Simulation summary

| Compound | Case | Method | Remark | 0 K thermochemical limit for the reaction [eV] |
|---|---|---|---|---|
| gas-phase dissociative ionization e⁻ + ZnMe(CH2Ph) → Zn(CH2Ph)⁺ + CH3 + 2 e⁻ | - | ωB97M-V//ωB97X-D3(BJ) | not checked against measurements | 9.90 |
| gas-phase dissociative ionization e⁻ + Mg(iPr)Cl → MgCl⁺ + iPr + 2 e⁻ | - | CCSD(T)//ωB97X-D3(BJ) | not checked against measurements | 9.94 |
| gas-phase ion-pair formation e⁻ + Zr(NMe2)3 → Zr(NMe2)2⁺ + NMe2⁻ + e⁻ | - | PBE0-D3(BJ)//ωB97X-D3(BJ) | not checked against measurements | 8.80 |
| gas-phase dissociative ionization e⁻ + Sn(iPr)(NMe2) → Sn(NMe2) + iPr⁺ + 2 e⁻ | - | B2GP-PLYP-D3(BJ)//ωB97X-D3(BJ) | not checked against measurements | 9.40 |
| gas-phase dissociative electron attachment e⁻ + GaMe2(nBu) → GaMe2⁻ + nBu | - | PBE0-D3(BJ)//ωB97X-D3(BJ) | not checked against measurements | 2.05 |
| gas-phase dissociative electron attachment e⁻ + SiMe2(NC4H8) → SiMe2⁻ + NC4H8 | ligand: pyrrolidino | B2GP-PLYP-D3(BJ)//ωB97X-D3(BJ) | not checked against measurements | 2.54 |
| gas-phase dissociative electron attachment e⁻ + AlH(NHtBu) → Al(NHtBu) + H⁻ | - | PBE0-D3(BJ)//ωB97X-D3(BJ) | not checked against measurements | 1.23 |
| gas-phase reaction e + MoOF → MoF + O⁺ + 2e | - | B2GP-PLYP-D3(BJ)//ωB97X-D3(BJ) | not checked against measurements | 20.32 |
| MoO2Cl2⁺ + H2O + 2e⁻ channel in electron ionization of gas-phase MoO2Cl2(OH2) | - | PBE0-D3(BJ)//ωB97X-D3(BJ) | not checked against measurements | 11.77 |
| O⁻ formation via the gas-phase ion-pair process MnO + e → O⁻ + Mn⁺ + e | - | B2GP-PLYP-D3(BJ)//ωB97X-D3(BJ) | not checked against measurements | 9.21 |
| gas-phase ion-pair formation e⁻ + AlMe3(NH3) → AlMe3⁻ + NH3⁺ + e⁻ | - | B2GP-PLYP-D3(BJ)//ωB97X-D3(BJ) | not checked against measurements | 11.14 |
| gas-phase dissociative ionization e⁻ + C3H8 → nPr + H⁺ + 2 e⁻ | parent molecule: propane | PBE0-D3(BJ)//ωB97X-D3(BJ) | - | 17.77 |
| gas-phase dissociative electron attachment e⁻ + GeMeBr2 → GeBr2 + CH3⁻ | - | CCSD(T)//ωB97X-D3(BJ) | not checked against measurements | 1.25 |
| dissociative electron capture by gaseous AlFI2 to give AlFI + I⁻ | - | CCSD(T)//ωB97X-D3(BJ) | not checked against measurements | 0.44 |
| EI fragmentation HfCl4(PH3) + e⁻ → [PH3]⁺ + HfCl4 + 2e⁻ (gas phase) | - | B2GP-PLYP-D3(BJ)//ωB97X-D3(BJ) | not checked against measurements | 10.20 |
| gas-phase ion-pair formation e⁻ + C3H8 → iPr⁺ + H⁻ + e⁻ | parent molecule: propane | PBE0-D3(BJ)//ωB97X-D3(BJ) | not checked against measurements | 10.75 |